Simulation summary

Ca5Ga2Sb6 (Pbam), (010) surface, ending in half a plane of Ca over Ca and Sb, from the bulk band edges; HSE06; IP: 3.2 eV
La3Te4 (I-43d), (110) surface, ending in La over Te and, on the other side, ending in Te over La; r²SCAN+rVV10; average surface energy: 0.76 J/m2; average tensile surface stress (τ$_{11}$ + τ$_{22}$)/2: 0.2 N/m